Relaxed structures from a DFT study of Ni on Ga's site at the perfect screw dislocation in GaP (F-43m)

They can include metastable forms and reference structures, such as a clean host or a free molecule. Learned potentials proposed many of the starting structures, and made any amorphous part.

The defect in the dipole's cell (Ga287NiP288, charge +2, net moment 1.2 μB), relaxed in r2SCAN:
576
Lattice="20.4179 -18.8984 1.9269 19.8643 18.8984 -1.9277 0 0 15.4207" pbc="T T T"
Ga 28.946 9.839 -0.949
P 13.308 8.985 -0.713
P 26.707 9.094 -0.736
P 24.482 5.952 -0.55
Ga 13.303 6.625 -0.642
Ga 15.532 9.787 -0.572
Ga 22.231 9.866 -0.553
Ga 24.45 13.033 -0.582
P 17.794 5.89 -0.482
Ga 20.014 6.699 -0.47
P 20.006 9.059 -0.512
P 15.53 12.149 -0.539
P 22.223 12.228 -0.494
Ga 17.751 12.957 -0.457
Ga 17.821 3.532 -0.339
P 17.729 15.317 -0.314
Ga 19.941 16.137 -0.29
P 13.64 -0.485 0.048
Ga 15.789 0.367 -0.035
Ga 39.149 0.387 0.022
P 19.869 18.492 -0.032
Ga 5.564 0.459 0.095
P 24.729 -3.492 0.39
Ga 13.575 -2.841 0.371
P 5.475 2.806 0.372
Ga 34.596 3.478 0.39
Ga 26.958 -2.668 0.486
P 32.363 2.647 0.524
Ga 7.7 3.555 0.612
Ga 11.35 -6.051 0.739
P 11.393 -3.733 0.661
P 7.701 5.927 0.716
P 29.219 -6.671 0.824
Ga 30.082 6.678 0.843
P 30.081 9.04 0.93
Ga 9.932 6.67 1.034
P 9.938 9.038 0.956
P 9.089 -6.7 1.065
Ga 27.807 3.592 1.146
P 27.84 5.947 1.138
Ga 31.434 -5.892 1.15
P 31.403 -3.481 1.233
Ga 12.176 9.786 1.166
Ga 25.588 9.883 1.227
P 12.236 2.679 1.298
P 14.437 5.857 1.327
P 25.59 12.25 1.301
Ga 6.767 -2.663 1.446
Ga 16.661 6.657 1.423
Ga 23.359 6.73 1.386
P 16.655 9.019 1.371
P 23.358 9.091 1.359
Ga 18.878 9.825 1.416
Ga 14.402 12.936 1.372
P 4.555 -3.5 1.514
Ga 33.655 -2.797 1.523
P 10.302 -0.552 1.505
P 25.607 2.812 1.511
Ga 14.45 3.494 1.473
P 21.138 5.921 1.465
P 18.869 12.186 1.464
Ga 21.09 12.995 1.457
P 18.947 2.743 1.623
Ga 21.157 3.562 1.603
P 21.058 15.354 1.611
P 33.486 -0.444 1.823
Ga 12.439 0.354 1.849
Ga 25.635 0.464 1.812
P 23.454 -0.375 1.925
Ga 2.197 0.421 1.922
Ga 19.028 0.389 1.905
Ga 35.753 0.363 1.925
P 16.824 -0.433 1.954
P 6.687 -0.324 2.003
P 19.224 -16.155 2.198
Ga 21.44 -15.337 2.215
P 21.347 -3.541 2.213
Ga 16.885 -2.79 2.196
P 14.673 -3.604 2.317
Ga 23.562 -2.726 2.254
P 35.725 2.71 2.279
Ga 4.361 3.585 2.31
P 21.417 -12.976 2.352
Ga 16.941 -12.246 2.39
Ga 23.639 -12.173 2.427
P 16.933 -9.882 2.444
Ga 19.159 -9.075 2.401
P 19.151 -6.711 2.355
Ga 14.682 -5.964 2.444
Ga 21.372 -5.904 2.363
P 14.711 -13.054 2.477
P 23.637 -9.807 2.459
P 25.865 -6.637 2.523
Ga 10.196 -2.8 2.499
Ga 12.457 -9.11 2.645
Ga 25.862 -9.004 2.591
P 28.114 -3.481 2.559
P 8.825 2.886 2.625
Ga 31.262 3.482 2.587
P 12.459 -6.755 2.664
Ga 28.104 -5.87 2.704
P 31.218 5.852 2.703
Ga 8.743 0.564 2.896
Ga 28.95 9.85 2.906
P 11.078 5.87 3.026
P 32.596 -6.749 3.072
Ga 7.963 -5.862 3.052
P 28.977 2.865 3.061
Ga 11.076 3.498 3.125
Ga 26.711 6.719 3.108
P 13.297 9.018 3.141
P 26.715 9.084 3.119
P 7.986 -3.485 3.216
Ga 13.305 6.65 3.214
Ga 30.32 -2.838 3.253
P 24.482 5.95 3.308
P 20.003 9.052 3.342
Ga 15.527 9.799 3.281
Ga 22.226 9.86 3.301
P 15.52 12.162 3.312
Ga 24.447 13.026 3.267
P 34.807 -3.6 3.425
Ga 24.486 3.596 3.441
P 17.786 5.878 3.372
Ga 20.007 6.691 3.385
P 22.221 12.221 3.359
Ga 17.744 12.965 3.398
Ga 3.408 -2.725 3.498
P 15.587 2.702 3.458
Ga 17.807 3.517 3.517
P 17.716 15.327 3.541
Ga 37.024 -2.789 3.55
P 22.28 2.778 3.55
Ga 19.931 16.143 3.569
Ga 28.698 0.701 3.715
P 3.266 -0.378 3.831
P 20.154 -0.405 3.85
P 36.955 -0.432 3.789
Ga 15.628 0.356 3.824
Ga 22.343 0.425 3.821
Ga 39.165 0.388 3.84
P 19.846 18.499 3.833
P 13.383 -0.458 3.921
P 26.694 -0.375 3.852
Ga 5.447 0.427 3.915
Ga 32.596 0.384 3.914
P 22.564 -16.123 4.121
P 18.01 -3.58 4.135
Ga 20.22 -2.762 4.111
Ga 18.089 -15.379 4.152
Ga 13.523 -2.809 4.225
P 5.487 2.798 4.228
P 18.065 -13.017 4.298
Ga 20.29 -12.208 4.287
P 20.282 -9.845 4.331
P 22.497 -6.676 4.317
Ga 18.03 -5.941 4.276
P 24.688 -3.509 4.253
Ga 34.61 3.504 4.27
P 24.759 -12.954 4.361
Ga 13.592 -12.271 4.45
Ga 15.813 -9.11 4.388
Ga 22.507 -9.041 4.371
P 15.81 -6.749 4.357
Ga 24.721 -5.877 4.411
Ga 26.913 -2.733 4.376
P 30.481 -0.585 4.391
P 32.386 2.694 4.442
Ga 26.984 -12.169 4.533
P 13.589 -9.915 4.524
P 26.984 -9.809 4.54
P 11.277 -3.51 4.497
Ga 7.689 3.672 4.508
Ga 11.299 -5.905 4.587
P 7.684 6.002 4.585
P 29.23 -6.705 4.685
Ga 30.084 6.667 4.698
Ga 29.221 -9.068 4.762
P 9.941 9.044 4.815
P 30.08 9.032 4.778
P 9.08 -6.679 4.925
Ga 9.937 6.68 4.889
Ga 31.491 -6.061 5.002
P 27.844 5.93 5.008
P 31.536 -3.735 5.09
Ga 27.811 3.578 5.134
Ga 12.178 9.784 5.055
Ga 25.579 9.881 5.074
P 12.224 2.631 5.183
P 14.43 5.84 5.179
Ga 23.354 6.727 5.244
P 16.652 9.015 5.221
P 23.353 9.087 5.213
P 25.576 12.241 5.155
Ga 14.407 12.926 5.243
Ga 6.786 -2.699 5.274
Ga 14.443 3.47 5.337
P 21.134 5.92 5.319
Ga 16.655 6.65 5.277
Ga 18.877 9.824 5.269
P 18.871 12.188 5.314
Ga 21.094 12.999 5.308
P 4.561 -3.514 5.362
Ga 33.725 -2.841 5.377
P 25.596 2.802 5.381
Ga 8.715 0.522 5.515
P 18.944 2.742 5.475
Ga 21.154 3.562 5.46
P 21.067 15.361 5.459
P 33.784 -0.483 5.704
P 16.82 -0.441 5.749
Ga 19.015 0.387 5.729
P 6.577 -0.373 5.79
P 23.427 -0.378 5.796
Ga 2.19 0.421 5.806
Ga 35.94 0.368 5.784
Ga 25.605 0.462 5.756
Ga 12.352 0.318 5.918
P 19.224 -16.157 6.046
Ga 16.876 -2.795 6.035
Ga 21.439 -15.343 6.064
P 14.665 -3.612 6.14
P 21.337 -3.544 6.077
Ga 23.548 -2.729 6.129
P 35.76 2.708 6.133
P 21.417 -12.983 6.205
Ga 16.944 -12.237 6.249
P 19.148 -6.711 6.216
Ga 21.369 -5.906 6.224
Ga 4.358 3.584 6.15
P 14.718 -13.037 6.348
Ga 23.639 -12.179 6.282
P 16.934 -9.877 6.305
P 23.631 -9.817 6.313
Ga 19.159 -9.074 6.259
Ga 14.679 -5.972 6.285
Ga 25.859 -9.033 6.442
P 25.851 -6.669 6.374
P 28.093 -3.539 6.398
P 8.82 2.761 6.415
Ga 12.454 -9.115 6.467
P 12.451 -6.755 6.459
Ga 31.184 3.506 6.493
Ga 28.084 -5.906 6.551
Ga 10.196 -2.894 6.566
P 31.208 5.871 6.572
P 30.463 -0.618 6.653
Ga 28.945 9.837 6.76
Ga 7.944 -5.876 6.918
Ga 30.349 -2.947 6.925
P 10.29 -0.57 6.909
P 11.064 5.864 6.877
P 32.597 -6.755 6.991
P 28.964 2.741 7.003
Ga 11.037 3.497 6.955
Ga 26.696 6.745 6.957
P 13.308 8.983 6.998
P 26.705 9.096 6.965
P 7.947 -3.513 7.101
Ga 13.303 6.623 7.068
Ga 15.532 9.785 7.138
Ga 24.449 13.034 7.124
P 17.793 5.889 7.228
P 24.477 5.948 7.163
Ga 20.013 6.698 7.241
P 20.005 9.059 7.197
Ga 22.229 9.867 7.156
P 15.531 12.147 7.172
P 22.222 12.229 7.215
P 34.813 -3.613 7.315
Ga 3.419 -2.715 7.346
P 15.613 2.709 7.319
Ga 24.483 3.593 7.317
Ga 17.751 12.957 7.254
Ga 37.025 -2.794 7.422
P 22.271 2.777 7.409
Ga 17.821 3.531 7.374
P 17.73 15.317 7.398
Ga 19.942 16.137 7.422
Ga 32.529 0.323 7.565
P 3.345 -0.365 7.691
P 20.105 -0.403 7.708
P 26.711 -0.38 7.697
P 36.969 -0.44 7.706
Ga 15.792 0.366 7.676
Ga 22.3 0.424 7.683
Ga 39.163 0.388 7.728
P 19.869 18.493 7.682
P 13.642 -0.485 7.759
Ga 5.563 0.458 7.805
P 22.558 -16.12 7.979
Ga 18.107 -15.367 8.009
P 17.989 -3.575 7.99
Ga 20.2 -2.76 7.968
Ga 28.85 0.517 7.971
Ga 20.296 -12.205 8.141
Ga 18.018 -5.937 8.133
P 24.696 -3.52 8.106
Ga 13.575 -2.841 8.081
P 5.475 2.806 8.082
Ga 34.595 3.477 8.109
P 18.075 -13.011 8.153
P 24.761 -12.953 8.219
P 20.285 -9.845 8.185
Ga 15.804 -9.102 8.246
Ga 22.508 -9.042 8.227
P 15.796 -6.739 8.214
P 22.498 -6.68 8.172
Ga 26.916 -2.71 8.209
Ga 13.581 -12.25 8.312
Ga 24.722 -5.882 8.264
P 32.371 2.635 8.261
Ga 7.7 3.554 8.322
Ga 26.981 -12.152 8.418
P 13.571 -9.884 8.381
P 26.985 -9.795 8.41
Ga 11.349 -6.052 8.448
P 11.394 -3.734 8.371
P 7.7 5.925 8.428
P 29.225 -6.689 8.54
Ga 29.227 -9.059 8.623
Ga 30.08 6.691 8.561
P 30.083 9.052 8.641
Ga 9.932 6.666 8.746
P 9.938 9.033 8.67
P 9.088 -6.701 8.773
Ga 31.45 -5.935 8.874
Ga 27.826 3.667 8.92
P 27.828 5.998 8.852
Ga 12.179 9.774 8.885
Ga 25.585 9.891 8.932
P 31.441 -3.547 8.968
P 12.236 2.679 9.009
P 14.437 5.857 9.038
P 25.589 12.255 9.007
Ga 16.661 6.657 9.134
Ga 23.358 6.733 9.1
P 16.655 9.019 9.083
P 23.357 9.093 9.068
Ga 18.878 9.825 9.127
Ga 14.406 12.927 9.088
P 4.554 -3.499 9.223
Ga 33.68 -2.817 9.235
Ga 6.767 -2.662 9.155
P 10.303 -0.552 9.214
P 25.626 2.797 9.227
Ga 14.45 3.494 9.184
P 21.137 5.922 9.177
P 18.868 12.186 9.176
Ga 21.09 12.995 9.168
P 18.946 2.743 9.338
Ga 21.156 3.562 9.322
P 21.057 15.354 9.323
P 33.559 -0.464 9.537
P 23.408 -0.378 9.641
Ga 2.197 0.421 9.635
Ga 12.441 0.354 9.56
Ga 19.024 0.391 9.631
Ga 25.587 0.429 9.574
Ga 35.796 0.362 9.633
P 16.822 -0.432 9.671
P 6.685 -0.323 9.713
P 19.229 -16.155 9.907
Ga 21.443 -15.336 9.925
P 21.333 -3.546 9.924
Ga 16.885 -2.79 9.91
P 14.673 -3.602 10.029
Ga 23.543 -2.727 9.97
P 35.737 2.709 9.989
Ga 4.362 3.585 10.021
P 21.417 -12.976 10.062
Ga 16.94 -12.246 10.101
Ga 23.639 -12.174 10.138
Ga 19.157 -9.077 10.111
P 19.146 -6.714 10.066
Ga 21.366 -5.907 10.075
P 14.712 -13.054 10.191
P 16.932 -9.883 10.155
P 23.636 -9.809 10.169
P 25.864 -6.642 10.232
Ga 14.683 -5.962 10.156
Ga 10.197 -2.799 10.208
Ga 25.861 -9.006 10.301
P 28.127 -3.489 10.25
P 8.824 2.886 10.336
Ga 31.224 3.508 10.312
Ga 12.459 -9.105 10.357
P 12.46 -6.75 10.374
Ga 28.102 -5.867 10.408
P 31.226 5.875 10.417
Ga 8.743 0.564 10.606
Ga 28.884 0.574 10.557
Ga 28.95 9.862 10.616
P 11.078 5.87 10.738
P 32.603 -6.767 10.799
Ga 7.964 -5.86 10.76
P 28.971 2.896 10.795
Ga 11.076 3.497 10.836
Ga 26.701 6.758 10.821
P 26.71 9.113 10.83
P 7.987 -3.484 10.925
Ga 30.346 -2.82 10.937
Ga 13.306 6.647 10.928
P 13.298 9.015 10.86
P 24.484 5.954 11.016
Ga 15.528 9.797 10.995
Ga 22.228 9.861 11.012
P 15.521 12.16 11.03
Ga 24.448 13.025 10.978
P 34.815 -3.61 11.145
Ga 24.501 3.594 11.144
P 17.787 5.879 11.084
Ga 20.008 6.692 11.096
P 20.004 9.053 11.053
P 22.222 12.222 11.069
Ga 17.744 12.964 11.111
Ga 3.407 -2.725 11.209
P 15.587 2.703 11.17
Ga 17.807 3.518 11.23
Ga 37.027 -2.793 11.265
P 22.29 2.78 11.264
P 17.714 15.326 11.258
Ga 19.929 16.143 11.283
P 3.265 -0.378 11.544
P 36.96 -0.435 11.514
P 26.843 -0.317 11.477
Ga 15.628 0.358 11.539
P 13.383 -0.456 11.634
P 20.165 -0.4 11.575
Ga 5.445 0.427 11.626
Ga 22.359 0.427 11.557
Ga 32.61 0.361 11.587
Ga 39.167 0.388 11.559
P 19.843 18.498 11.551
P 22.565 -16.122 11.832
P 18.013 -3.576 11.848
Ga 20.224 -2.757 11.827
Ga 18.095 -15.376 11.862
P 24.699 -3.495 11.95
Ga 13.525 -2.806 11.936
P 30.479 -0.567 11.864
P 5.487 2.799 11.939
P 18.07 -13.015 12.008
Ga 20.293 -12.205 11.997
P 20.284 -9.841 12.041
P 22.502 -6.67 12.025
Ga 18.033 -5.937 11.989
Ga 26.91 -2.659 12.019
Ga 34.608 3.504 11.974
P 24.76 -12.953 12.072
Ga 15.817 -9.104 12.099
Ga 22.509 -9.036 12.081
P 15.813 -6.744 12.068
Ga 24.726 -5.862 12.115
P 32.393 2.686 12.131
Ga 13.596 -12.259 12.161
Ga 26.984 -12.168 12.244
P 13.594 -9.904 12.235
P 11.278 -3.506 12.207
Ga 7.689 3.673 12.218
P 26.984 -9.808 12.251
Ga 11.301 -5.899 12.297
P 7.684 6.004 12.296
P 29.227 -6.7 12.393
Ga 30.081 6.691 12.401
Ga 29.219 -9.063 12.472
P 9.94 9.05 12.526
P 30.083 9.052 12.488
P 9.081 -6.67 12.635
Ga 9.936 6.684 12.6
Ga 31.486 -6.054 12.718
P 27.839 5.974 12.707
P 31.529 -3.731 12.791
Ga 27.834 3.626 12.775
Ga 12.176 9.791 12.769
Ga 25.58 9.886 12.792
P 12.223 2.631 12.893
P 14.431 5.84 12.891
P 16.654 9.015 12.933
P 23.354 9.089 12.924
P 25.576 12.245 12.87
Ga 6.786 -2.699 12.984
Ga 14.442 3.47 13.048
P 21.137 5.922 13.03
Ga 16.656 6.651 12.989
Ga 23.357 6.729 12.951
Ga 18.879 9.824 12.98
P 18.873 12.187 13.026
Ga 14.402 12.931 12.956
Ga 21.096 12.998 13.02
P 4.562 -3.514 13.073
Ga 33.712 -2.846 13.087
P 25.631 2.817 13.077
Ga 8.715 0.522 13.225
P 18.947 2.743 13.186
Ga 21.157 3.563 13.166
P 21.069 15.36 13.17
P 33.758 -0.489 13.414
Ga 19.021 0.388 13.446
Ga 25.766 0.472 13.411
P 6.577 -0.373 13.501
P 16.825 -0.438 13.464
P 23.534 -0.352 13.5
Ga 2.189 0.421 13.521
Ga 35.919 0.364 13.503
Ga 12.349 0.319 13.629
Ga 16.88 -2.792 13.748
P 19.227 -16.156 13.758
Ga 21.442 -15.342 13.776
P 21.36 -3.529 13.787
Ga 23.576 -2.704 13.829
P 35.759 2.708 13.839
P 21.419 -12.98 13.916
P 19.158 -6.703 13.926
Ga 21.38 -5.894 13.933
P 14.669 -3.608 13.852
Ga 4.358 3.585 13.861
Ga 16.949 -12.234 13.958
Ga 23.641 -12.175 13.993
P 16.94 -9.872 14.015
P 23.633 -9.812 14.023
Ga 19.164 -9.067 13.97
Ga 14.683 -5.967 13.995
P 14.723 -13.034 14.055
P 25.854 -6.658 14.079
P 28.08 -3.512 14.071
P 30.355 -0.535 14.124
P 8.82 2.762 14.125
Ga 12.458 -9.104 14.176
Ga 25.861 -9.024 14.151
P 12.454 -6.746 14.17
Ga 31.204 3.529 14.157
Ga 28.082 -5.88 14.251
Ga 10.196 -2.893 14.276
P 31.214 5.889 14.27
Ga 7.944 -5.874 14.63
Ga 30.316 -2.865 14.574
P 10.288 -0.569 14.621
P 28.969 2.789 14.621
P 11.064 5.865 14.587
P 32.591 -6.746 14.705
Ga 11.037 3.498 14.665
Ga 26.705 6.741 14.669
P 7.947 -3.511 14.813
P 34.799 -3.606 15.031
P 15.613 2.709 15.03
Ga 24.487 3.595 14.992
Ga 37.014 -2.794 15.136
Ga 3.421 -2.717 15.058
Ni 28.839 0.648 15.13
P 22.28 2.778 15.113
Ga 32.446 0.334 15.234
P 3.347 -0.366 15.402
P 20.14 -0.397 15.413
P 36.949 -0.44 15.426
P 26.883 -0.316 15.427
Ga 22.351 0.423 15.371
P 22.559 -16.12 15.691
Ga 18.107 -15.367 15.718
P 18 -3.569 15.7
Ga 20.214 -2.754 15.675
Ga 18.025 -5.932 15.842
P 18.077 -13.01 15.863
P 24.762 -12.95 15.93
Ga 20.299 -12.202 15.851
P 20.291 -9.839 15.896
Ga 22.515 -9.033 15.937
P 15.801 -6.734 15.924
P 22.512 -6.666 15.882
Ga 13.589 -12.241 16.016
Ga 15.81 -9.097 15.955
Ga 24.739 -5.863 15.971
Ga 26.982 -12.147 16.129
P 13.576 -9.876 16.089
P 26.986 -9.789 16.119
Ga 29.227 -9.046 16.331
